Computed values

| compound | system | theory | remark | molecular adsorption energy (negative if bound) [eV] |
|---|---|---|---|---|
| amorphous SiO2 with 4.1 OH per nm² | tricarbonyl(cycloheptatriene)molybdenum adsorbed on a full inhibitor layer of bis(dimethylamino)dimethylsilane (bound by SiMe2(NMe2)2 + H* → SiC4H12N* + C2H7N; 2.1 per nm²), 1.45 nm² cell | r2SCAN+rVV10 | not checked against measurements; one patch of a glass that a learned potential made; the slab has a lower form | -0.84 |